First-principles data

## BiSbTe3 [R3m]
HSE06+D3 results
calculated bandgap energy: 0.59 eV

## C10H6Cl2N2S2 [P-1], at 2 GPa
optB88-vdW results
calculated bandgap energy: 2.15 eV

## V6MoRu [P4/mmm]
r2SCAN meta-GGA results
calculated bandgap energy: 0.00 eV

## V4ZrS10 [P-3m1]
HSE06 hybrid DFT results
calculated bandgap energy: 0.00 eV

## CoAgCu6 [Pmm2]
HSE06 hybrid DFT results
calculated bandgap energy: 0.00 eV

## CS2 [R-3c]
DD-RSH-CAM results
calculated bandgap energy: 5.24 eV

## Mg3LiCu2 [P4/mmm]
DFT-LDA results
calculated bandgap energy: 0.00 eV

## In2AgSb [Amm2], on the lattice of In2AuSb
HSE06 hybrid DFT results
calculated bandgap energy: 0.00 eV

## Cd7BeS6Se2 [P3m1], +2% biaxial strain in the (11-20) plane, other dimensions held
HSE06 hybrid DFT results
calculated bandgap energy: 1.49 eV

## Mo7RhNi2 [P3m1]
HSE06 hybrid DFT results
calculated bandgap energy: 0.00 eV

## YRu2Cu3 [P6/mmm]
HSE06 hybrid DFT results
calculated bandgap energy: 0.00 eV

## Ta2WMoSe8 [P-6m2], +1.6% uniaxial strain along [11-20], other dimensions held
rev-vdW-DF2 results
calculated bandgap energy: 0.00 eV